Simulation summary

Task: estimate the r²SCAN-L result for the (110) surface of Ni3ZnAl2 (P4/mmm) (8.1 Å film) (remark: doubtful: it includes the strain energy of another functional's geometry).
Answer: γ_surf 1.56 J/m^2

Q: What does HSE06 give for the (10-10) facet of Zr3Ir2RhGa3 intermetallic (P-62m, hexagonal) (film thickness 6.2 Å) (remark: doubtful: it includes the strain energy of another functional's geometry)?
A: The γ_surf is 2.28 J/m^2.